Simulation summary

Compound; Case; Functional; Remark; Average bulk-referenced IP of the two surfaces [eV]
substrate-free ZrO₂ film 6 cation layers thick, cut parallel to the (001) plane of the monoclinic P21/c crystal; with 1 × (O replaced by NH) on each face per 27 Å² cell; HSE06 on r2SCAN+rVV10 geometries; "this method missed its lab check; sensitive to the arrangement of H; the k-mesh can miss a band edge"; 7.36